r²SCAN run on scheelite-type strontium molybdate(VI), (101) slab, outermost layer Sr, subsurface O, from the bulk band edges finished: EA = 1.87 eV
HSE run on MgRhF₆ (space group R-3), (0001) slab, outermost layer Mg, subsurface 3 F, from the bulk band edges finished: EA = 9.18 eV
r2SCAN+rVV10 run on Ba₃GaS₄Br (space group Pnma), (010) slab, outermost layer Ba, subsurface S, from the bulk band edges finished: EA = 0.58 eV
HSE run on NaYGeO₄ (space group Pnma), (101) slab, outermost layer half a layer of Na, subsurface 3 O, from the bulk band edges finished: EA = 0.75 eV
r2SCAN+rVV10 run on ordered Ga₀.₅Al₀.₅Sb (space group I-42d), (001) slab, outermost layer half a layer of Sb, subsurface GaAl, from the bulk band edges finished: EA = 3.83 eV
HSE run on RbCrV2O7 (space group P2/c), (210) surface, ending in 2 O over O, from the bulk band edges finished: EA = 4.58 eV
r2SCAN+rVV10 run on C₁₀H₁₂FeN₆O₂PdS₄ (space group P-1), (011) slab, outermost layer C, subsurface H, from the bulk band edges finished: EA = 4.32 eV
r²SCAN run on strontium diazide (Sr(N₃)₂) (space group Fddd), (001) slab, outermost layer half a layer of N, subsurface Sr, from the bulk band edges finished: EA = 3.50 eV
HSE run on T-La2CuO4 (space group I4/mmm), (101) surface, ending in CuO over O, from the bulk band edges finished: EA = 2.30 eV
HSE run on ZnSeO4·H2O (space group C2/c), (010) surface, ending in 2 O over 2 H, from the bulk band edges finished: EA = 4.79 eV
HSE run on LiSrBO₃ (space group P2₁/c), (010) slab, outermost layer O, subsurface Li, from the bulk band edges finished: EA = 0.33 eV
HSE run on γ-TeO2 (space group P212121), (011) surface, ending in Te over 2 O, from the bulk band edges finished: EA = 2.73 eV